Calculated properties

[r²SCAN+rVV10] Sr3Au4As2 (C2/m): nearest-neighbour Au–As distance = 2.58 Å, nearest-neighbour Sr–Au distance = 3.28 Å, nearest-neighbour Sr–As distance = 3.30 Å
[r2SCAN] Sr3IrO6 (P1): nearest-neighbour Ir–O distance = 1.88 Å, nearest-neighbour Sr–O distance = 2.33 Å
[r²SCAN+rVV10] NaBeScTe3 (Cmcm): nearest-neighbour Be–Te distance = 2.46 Å, nearest-neighbour Sc–Te distance = 2.90 Å, nearest-neighbour Na–Te distance = 3.25 Å
[r2SCAN] Ca4Au3As (I4/mmm): nearest-neighbour Ca–Au distance = 3.08 Å, nearest-neighbour Ca–As distance = 3.12 Å
[r²SCAN+rVV10] Tl2IF5 (P-1): nearest-neighbour I–F distance = 2.04 Å, nearest-neighbour Tl–F distance = 2.57 Å
[r²SCAN+rVV10] C13H22O2 (Cc): nearest-neighbour H–O distance = 0.99 Å, nearest-neighbour C–H distance = 1.09 Å, NN C–C separation = 1.34 Å
[r2SCAN] Mg4PtAg (C2/m): nearest-neighbour Mg–Pt distance = 2.72 Å, nearest-neighbour Mg–Ag distance = 2.83 Å
[r2SCAN] Zn4MnS5 (Cm): nearest-neighbour Zn–S distance = 2.33 Å, nearest-neighbour Mn–S distance = 2.38 Å
[r2SCAN] Pd3Pt4Ge (I4/mmm): nearest-neighbour Pd–Pt distance = 2.71 Å, nearest-neighbour Pt–Ge distance = 2.71 Å
[r2SCAN] Cs3K2TlF6 (C2/m): nearest-neighbour K–F distance = 2.71 Å, nearest-neighbour Tl–F distance = 2.79 Å, nearest-neighbour Cs–F distance = 2.93 Å
[r2SCAN] Ca2Ag3Au2 (C2/m): NN Au–Au separation = 2.77 Å, NN Ag–Ag separation = 2.80 Å, nearest-neighbour Ag–Au distance = 2.82 Å, nearest-neighbour Ca–Au distance = 2.93 Å
[r²SCAN+rVV10] La4OsBr4 (C2/c): nearest-neighbour La–Os distance = 3.03 Å, nearest-neighbour La–Br distance = 3.05 Å
[r2SCAN] K2SrF4 (Pbam): nearest-neighbour Sr–F distance = 2.39 Å, nearest-neighbour K–F distance = 2.63 Å
[r2SCAN] SrCu5Si2 (Immm): nearest-neighbour Cu–Si distance = 2.28 Å, nearest-neighbour Sr–Si distance = 3.12 Å
[r2SCAN] Na4HF3 (Pm-3m): nearest-neighbour Na–F distance = 2.32 Å, nearest-neighbour Na–H distance = 2.32 Å
[r2SCAN] Y5AgZn2 (I4/mcm): NN Zn–Zn separation = 2.51 Å, nearest-neighbour Y–Zn distance = 2.94 Å, nearest-neighbour Y–Ag distance = 3.15 Å